compound & symmetry & method & Vickers hardness (empirical estimate) [GPa] & longitudinal speed of sound in a polycrystal [km/s] & transverse speed of sound in a polycrystal [km/s] & elastic Debye temperature [K] \\
\hline
luzonite-type In$_{0.75}$Ga$_{0.25}$As & P$\bar{4}$3m, no. 215 & DFT-PBEsol & 4.277 & 4.168 & 2.263 & 251.2 \\